According to WC, CaSr4S5 (I4/mmm) has a lowest optical phonon at the zone centre (negative if imaginary) of 53.22 cm⁻¹.

At the r²SCAN level, Be2Cd3STe4 (Cm) shows a volume of 27.6 Å³/atom.

At the MACE-MPA-0 (machine-learned potential) level, chalcopyrite cadmium tin diarsenide (uniaxial [100] strain of -1%) shows an energy relative to the unstrained cell of 0.235 meV/atom and a uniaxial stress, positive in tension of -0.252 GPa.

At the r2SCAN+D3(BJ) level, RbTaI6 (C2/m) shows an energy of formation of -1.09 eV/atom.

At the GGA-PBEsol level, Pt5Cu (Cmmm) (on the lattice of Pt5Au) shows a reflectance at 589 nm of 71.34 %, a refractive index at 589 nm of 1.962, an extinction coefficient at 589 nm of 4.314, a refractive index at 193 nm of 1.616 and an extinction coefficient at 193 nm of 1.520.

At the GGA-PBEsol level, WTa3Se6 (R3) shows a density of 10.11 g/cm³, a mean distance to the nearest neighbour of 2.548 Å, a lattice constant a of 5.991 Å, a lattice constant c of 19.04 Å and a mean distance from the Se site to its 4 nearest neighbours of 2.569 Å.

According to r²SCAN, SnCuGeO5 (C2/c) has a net moment of 0.12 μB/atom.

According to MACE-MPA-0 (machine-learned potential), Bi2PrZn3 (P-3m1) has an elastic constant C44 of 29.36 GPa, a Poisson's ratio (Hill average) of 0.331, a longitudinal speed of sound in a polycrystal of 2.953 km/s, a transverse speed of sound in a polycrystal of 1.483 km/s and an elastic Debye temperature of 171.0 K.

At the r²SCAN level, CdBaGeS4 (P21/m) shows an onset of strong absorption (10 per μm) of 3.563 eV, a reflectance at 589 nm of 18.61 %, a refractive index at 589 nm of 2.518, an extinction coefficient at 589 nm of 0.000, a refractive index at 193 nm of 2.261 and an extinction coefficient at 193 nm of 1.850.

According to AM05, Zn4Pd (Immm) (remark: doubtful: it includes the strain energy of another functional's geometry) has an energy of formation of -0.25 eV/atom.

At the GGA-PBEsol level, Nb4Ti3N7 (R-3m) (at 6 GPa) shows a volume of 9.8 Å³/atom.

According to revTPSS, YTiBr6 (Fm-3m) has a density of states within about 0.2 eV of the Fermi level of 0.729 states/eV per atom, a spin polarisation near the Fermi level of 100 % and a largest spin moment on one atom of 0.878 μB.